r2SCAN meta-GGA run on Ni3Si (Pm-3m), interstitial Cl, most stable site, Cl next to 6 Ni (remark: rough, from a coarse k-mesh) finished: defect relaxation volume = 26.7 Å^3
HSE06 hybrid DFT run on Ge (germanium), nearest-neighbor H_i–Al_Ge pair, most stable configuration of each charge state finished: relaxation volume ΔV_rel of the 0 charge state = 12.3 Å^3, lowest (most negative or least positive) strain derivative of the formation energy among defect orientations, (001) biaxial tension, q = 0 = -74 meV/%, maximum dE_f/dε over defect orientations for biaxial tensile strain in the (001) plane, charge state 0 = -70 meV/%, minimum ∂E_form/∂ε over orientations, uniaxial tension along [110] with lateral relaxation, charge state 0 = -44 meV/%, highest slope of formation energy vs. tensile strain among defect orientations, uniaxial stress along [110], charge 0 = -28 meV/%
r2SCAN meta-GGA run on CuAu-I ordered In0.5Ga0.5As (P-4m2, no. 115), Be_Ga defect, ordered phase of the alloy, minimum-energy defect configuration at each q (remark: not checked against measurements) finished: relaxation volume at charge -1, Fermi level at the top of the valence band = -14.1 Å^3, relaxation volume at charge -1, Fermi level at the bottom of the conduction band = -29.5 Å^3, change in formation energy per unit tensile biaxial strain in the (001) plane for charge state -1 with the Fermi level at the valence band maximum = 92 meV/%, uniaxial-stress strain coefficient of the formation energy along [100], indexed in the tetragonal cell, tensile strain positive, q = -1, Fermi energy at the valence-band edge = 45 meV/%
HSEsol run on cubic calcium fluoride, nearest-neighbor Vac_Ca–La_Ca pair, most stable configuration of each charge state (remark: not checked against measurements) finished: relaxation volume at charge -1, Fermi level at the top of the valence band = 20.5 Å^3, relaxation volume at charge -1, Fermi level at the bottom of the conduction band = 9.4 Å^3, biaxial strain coefficient of the defect formation energy ((001) plane, tensile positive), lowest value over all orientations, charge state -1, Fermi energy at the valence-band edge = -176 meV/%, maximum dE_f/dε over defect orientations for biaxial tensile strain in the (001) plane, q = -1, EF at the VBM = -150 meV/%, strain derivative of the defect formation energy for uniaxial stress along [110] (tensile strain positive), charge state -1, EF at the VBM, minimum over defect orientations = -47 meV/%, upper limit over orientations of the formation energy vs. tensile strain slope, uniaxial stress along [110], charge -1, Fermi energy at the valence band edge = -33 meV/%